C10H4N4S4 [P21/c] | DFT-r2SCAN (remark: doubtful: it includes the strain energy of another functional's geometry) | ΔHf 0.1 eV atom⁻¹
GeWS₂Se₂ [P3̄m1] | DFT (LDA) | DOS within ~0.2 eV of EF 0.204 states/eV per atom